First-principles data

Task: estimate the r2SCAN shifted to the HSE06 gap + SOC result for AgCl6NaPb2 in R3, No. 146.
Answer: refractive index at 589 nm (across c) 2.04 and refractive index at 589 nm (along c) 1.99

Task: estimate the r2SCAN+rVV10 shifted to the HSE06 gap result for BaS3Se in Pnma, No. 62.
Answer: refractive index at 589 nm (along a) 2.44, refractive index at 589 nm (along b) 2.87 and refractive index at 589 nm (along c) 2.75

Task: estimate the r2SCAN+rVV10 shifted to the HSE06 gap result for I3Na7O2 in Cmmm, No. 65.
Answer: refractive index at 589 nm (along a) 1.84, refractive index at 589 nm (along b) 1.84 and refractive index at 589 nm (along c) 1.85

Q: What does r2SCAN+rVV10 shifted to the HSE06 gap give for LiRb3Se8U3 in R-3m, No. 166?
A: The refractive index at 589 nm (across c) is 3.13 and the refractive index at 589 nm (along c) is 2.14.

Q: What does r2SCAN+rVV10 shifted to the HSE06 gap give for Ga2Mg2S4Se in P-3m1, No. 164?
A: The refractive index at 589 nm (across c) is 2.43 and the refractive index at 589 nm (along c) is 2.59.

Q: What does r2SCAN shifted to the HSE06 gap + SOC give for Br8KLaPb2 in P2/m, No. 10?
A: The refractive index at 589 nm (at 37° from c) is 2.05, the refractive index at 589 nm (at 38° from a) is 2.10 and the refractive index at 589 nm (along b) is 2.12.

Q: What does r2SCAN shifted to the HSE06 gap give for F14K4Sb2Sn in P-1, No. 2?
A: The refractive index at 589 nm (at 51° from c) is 1.51, the refractive index at 589 nm (at 11° from a) is 1.54 and the refractive index at 589 nm (at 41° from c) is 1.55.

Task: estimate the r2SCAN+rVV10 shifted to the HSE06 gap result for C2H7NaO4S2 in Pna2_1, No. 33.
Answer: refractive index at 589 nm (along a) 1.63, refractive index at 589 nm (along b) 1.60 and refractive index at 589 nm (along c) 1.61